## intact N2 molecule in the interstitial space of amorphous In–Ga–Zn oxide (In/Ga/Zn = 1/2/1), at a site beside a void where it rests at charge 0 as an N2 molecule, with N bonded to no metal, and N bonded to no metal, Fermi level at the conduction band minimum, against N2 gas
r2SCAN meta-GGA results
remark: a learned potential made the glass; not checked against measurements; without dispersion; one site in one model; includes a lasting rearrangement of the glass
formation energy (charge 0): 1.10 eV

## F occupying the oxygen site in amorphous 2:1:3 In-Ga-Zn oxide, at an O site originally bonded to Zn at 1.85 Å, Zn at 2.10 Å, In at 2.15 Å, Fermi level at the conduction band minimum, against ½F2 and ½O2
HSE06 hybrid DFT results
remark: a learned potential made the glass; not checked against measurements; one site in one model
formation energy (charge +1): -1.94 eV

## Ir(acac)2 adsorbed on Al/Ir-terminated IrAl(110), acac: acetylacetonate
optB88-vdW//rev-vdW-DF2 results
remark: the same calculation in rev-vdW-DF2 missed its lab check
formation energy (against Ir(s), CH4(g), H2O(g) and H2(g)): 9.29 eV

## SiH2 adsorbed on Si-terminated PtSi(011) (axes b < a < c)
optB88-vdW//rev-vdW-DF2 results
remark: the same calculation in rev-vdW-DF2 missed its lab check
formation energy (against SiH4(g) and H2(g)): -0.48 eV

## Ru(cyclo[CH2CHCHCHCHCH])(C6H6)/Ru(10-11)
optB88-vdW//rev-vdW-DF2 results
remark: the same calculation in rev-vdW-DF2 missed its lab check
formation energy (against Ru(s), CH4(g) and H2(g)): 9.08 eV

## H* on Ir(111) with 3.9 pre-adsorbed NH* per nm², 1.03 nm² cell
rev-vdW-DF2 results
remark: this method missed its lab check on clean surfaces; the layer has a lower arrangement that the search missed; the search may have missed a lower arrangement of the layer
formation energy (against H2(g)): -0.42 eV
change in adsorption energy from the clean surface (positive if weaker): 0.08 eV

## CH2CHC adsorbed on Si-terminated HfSi(210) (axes b < c < a)
r2SCAN+rVV10//rev-vdW-DF2 results
remark: the same calculation in rev-vdW-DF2 missed its lab check
formation energy (against CH4(g) and H2(g)): 3.23 eV

## Al(CH3)3F/Al3Ta(110) (Al-terminated)
RPBE//rev-vdW-DF2 results
remark: the same calculation in rev-vdW-DF2 missed its lab check
formation energy (against Al(s), CH4(g), HF(g) and H2(g)): 0.21 eV